Calculations on Cr3Pt5 (P4/mmm) (constrained to the V3Pt5 lattice) with HSE yield a magnetic moment of 1.3 μB/atom.